Calculated properties

Within ωB97M(2)//PBE0-D3(BJ), the gas-phase reaction SeCl(OMe) → SeCl + OMe (remark: not checked against measurements) is found to have a ΔH_diss(298 K) of the bond of 235.6 kJ/mol.

the gas-phase reaction Zr(NMe2)4 → Zr(NMe2)3 + NMe2 was studied in ωB97M-V//PBE0-D3(BJ) (remark: not checked against measurements), where its ΔH_diss(298 K) of the bond equals 367.7 kJ/mol, its G(products) − G(reactants) at 298 K and 1 bar equals 314 kJ/mol, its G(products) − G(reactants) at 500 K and 1 bar equals 275 kJ/mol and its G(products) − G(reactants) at 700 K and 1 bar equals 237 kJ/mol.

Within r²SCAN-D4//PBE0-D3(BJ), the gas-phase reaction WF5(NHMe) → WF5 + NHMe (remark: not checked against measurements) is found to have a ΔH_diss(298 K) of the bond of 332.5 kJ/mol.

the gas-phase reaction Zr(NMe2)3(OiPr) → Zr(NMe2)3 + OiPr was studied in r²SCAN-D4//PBE0-D3(BJ) (remark: not checked against measurements), where its ΔH_diss(298 K) of the bond equals 464.5 kJ/mol.

Within r²SCAN-D4//PBE0-D3(BJ), the gas-phase reaction SbCl2(OH) → SbCl2 + OH (remark: not checked against measurements) is found to have a ΔH_diss(298 K) of the bond of 347.7 kJ/mol.

Within ωB97M(2)//PBE0-D3(BJ), the gas-phase reaction AlCl3(C2H4) → AlCl3 + C2H4 (remark: this method missed its lab check) is found to have a ΔH_diss(298 K) of the bond of 53.1 kJ/mol.

the gas-phase reaction Si(OMe)3(acac) → Si(OMe)2(acac) + OMe (acac: acetylacetonato) was studied in PBE0-D3(BJ) (remark: not checked against measurements), where its ΔH_diss(298 K) of the bond equals 269.6 kJ/mol and its entropy of reaction, ΔS_rxn (T = 298 K, P = 1 bar) equals 187 J/(mol K).

the gas-phase reaction In(NH2)(NMe2)2 → In(NH2)(NMe2) + NMe2 was studied in CCSD(T)//PBE0-D3(BJ) (remark: not checked against measurements), where its ΔH_diss(298 K) of the bond equals 239.7 kJ/mol.

Within PBE0-D3(BJ), the gas-phase reaction PdCl2(tmeda) → PdCl(tmeda) + Cl (tmeda: tetramethylethylenediamine) (remark: not checked against measurements) is found to have a ΔH_diss(298 K) of the bond of 328.1 kJ/mol and an entropy of reaction, ΔS_rxn (T = 298 K, P = 1 bar) of 163 J/(mol K).

Within r²SCAN-D4//PBE0-D3(BJ), the gas-phase reaction Si(OMe)3(OAc) → Si(OMe)3 + OAc (remark: not checked against measurements) is found to have a ΔH_diss(298 K) of the bond of 477.9 kJ/mol.

Within PBE0-D3(BJ), the gas-phase reaction CdH → Cd + H is found to have a ΔH_diss(298 K) of the bond of 79.7 kJ/mol and an entropy of reaction, ΔS_rxn (T = 298 K, P = 1 bar) of 70 J/(mol K).

Within ωB97M(2)//PBE0-D3(BJ), the gas-phase reaction HfF(OMe)3 → HfF(OMe)2 + OMe (remark: not checked against measurements) is found to have a ΔH_diss(298 K) of the bond of 492.3 kJ/mol.